{"formula": "GaAlPBi", "sg": "Pmm2, no. 25", "xc": "PET-MAD-S 1.6 (machine-learned potential)", "remark": "without LO-TO splitting", "maximum zone-center phonon frequency (no LO-TO splitting) [cm⁻¹]": 381}